DFT results

| Crystal | Symmetry | Case | Theory | Volume [Å³/atom] |
|---|---|---|---|---|
| Cd4Mg3S2Se5 | R3m | -1.2% biaxial strain in the (11-20) plane | GGA-PBEsol | 20 |
| SrBi2TiO6 | R3 | - | MACE-MPA-0 (machine-learned potential) | 16 |